LDA predicts that Sc5S7 (space group C2/m) has a density of states within about 0.4 eV of the Fermi level of 0.271 states/eV per atom. r2SCAN gives neutral Pt on the Ag site in orthorhombic MgPtPdAg (space group Pmmm, No. 47) (32-atom cell) a density of states within about 0.4 eV of the Fermi level of 0.462 states/eV per atom. MS0 gives S-site P in cubic YPd3S4 (space group Pm-3n, No. 223) (1 in 16) a density of states within about 0.4 eV of the Fermi level of 0.261 states/eV per atom. HSE06 predicts that neutral Ga on the Pt site (next to 4 Hf and 8 Pt) in tetragonal HfPt6Ga (space group P4/mmm, No. 123) (32-atom cell) has a density of states within about 0.4 eV of the Fermi level of 0.246 states/eV per atom. HSE06 predicts that neutral H in an interstitial position in B8 AlP (48-atom cell) has a density of states within about 0.4 eV of the Fermi level of 0.066 states/eV per atom. PBEsol predicts that Ba3Zn2Ge2 (space group Immm) has a density of states within about 0.4 eV of the Fermi level of 0.628 states/eV per atom. r²SCAN+SOC predicts that rhombohedral Nb4W2RuCu (space group R-3m, No. 166) has a density of states within about 0.4 eV of the Fermi level of 0.555 states/eV per atom. HSE06+D3(BJ) gives Hf substituting for Ti in ZrTiSe3Te (space group P3m1) (1 in 4) (remark: doubtful) a density of states within about 0.4 eV of the Fermi level of 0.139 states/eV per atom. rev-vdW-DF2 gives a neutral Cu vacancy (site 1 of 3) in η2-AlCu (space group C2/m) (30-atom cell) a density of states within about 0.4 eV of the Fermi level of 0.208 states/eV per atom. PBEsol gives Ca2CoNiN2 (space group Pmmm) (remark: doubtful: the cells may be in different spin or electronic states, so their differences needn't come from the stated change) a density of states within about 0.4 eV of the Fermi level of 0.601 states/eV per atom. r2SCAN gives triclinic Zr4Os (space group P-1, No. 2) a density of states within about 0.4 eV of the Fermi level of 1.013 states/eV per atom, a shear modulus (Hill average) of 52.89 GPa, a Young's modulus (Hill average) of 137.5 GPa, a Poisson's ratio (Hill average) of 0.300, a longitudinal speed of sound in a polycrystal of 4.574 km/s and a transverse speed of sound in a polycrystal of 2.444 km/s. PBEsol gives a neutral Ta-site vacancy in tetragonal Mg3TaIr4 (space group P4/mmm, No. 123) (32-atom cell) a density of states within about 0.4 eV of the Fermi level of 0.464 states/eV per atom. vdW-DF-cx predicts that neutral Ta on the Hf site in trigonal HfTaSe3Te (space group P3m1, No. 156) (24-atom cell) has a density of states within about 0.4 eV of the Fermi level of 0.446 states/eV per atom. r2SCAN predicts that a neutral Pd-site vacancy in tetragonal ScPtPd2 (space group P4/mmm, No. 123) (32-atom cell) has a density of states within about 0.4 eV of the Fermi level of 0.588 states/eV per atom. r2SCAN predicts that Be17Zr2 (space group R-3m) has a density of states within about 0.4 eV of the Fermi level of 0.153 states/eV per atom. LDA gives a neutral O-site vacancy (site 2 of 3) in monoclinic Sc6O5 (space group C2/m, No. 12) (33-atom cell) a density of states within about 0.4 eV of the Fermi level of 0.525 states/eV per atom. WC predicts that orthorhombic Hf3Ti2W (space group Cmmm, No. 65) has a density of states within about 0.4 eV of the Fermi level of 1.479 states/eV per atom. AM05 gives Ti-site Ta in hexagonal TiPdSi (space group P-62m, No. 189) (1 in 9) a density of states within about 0.4 eV of the Fermi level of 0.604 states/eV per atom. BEEF-vdW gives a neutral Cr-site vacancy in trigonal Ta3CrAl2C2 (space group P3m1, No. 156) (32-atom cell) a density of states within about 0.4 eV of the Fermi level of 0.396 states/eV per atom. HSE12 predicts that a neutral V vacancy (site 3 of 6) in V16SiC4 (space group C2/m) (42-atom cell) has a density of states within about 0.4 eV of the Fermi level of 0.411 states/eV per atom. PBEsol predicts that a neutral vanadium-site vacancy (site 2 of 4) in triclinic CaV4O8 (space group P1, No. 1) (26-atom cell) (remark: doubtful: it relaxed to a cell whose proportions differ from the given one's by over 8%) has a density of states within about 0.4 eV of the Fermi level of 0.425 states/eV per atom, a spin polarisation near the Fermi level of 73.62 %, a net spin moment of the cell of 7 μB and a largest spin moment on one atom of 1.069 μB. LDA gives Mo-site vanadium in cubic MoNi5 (space group F-43m, No. 216) (12.5% V) a density of states within about 0.4 eV of the Fermi level of 1.006 states/eV per atom. PBEsol predicts that Ti5SbP2 (space group I4/mcm) has a density of states within about 0.4 eV of the Fermi level of 0.657 states/eV per atom. r2SCAN predicts that Sr-site Ba in tetragonal SrCuBi (space group P4/nmm, No. 129) (12.5% Ba) has a density of states within about 0.4 eV of the Fermi level of 0.126 states/eV per atom.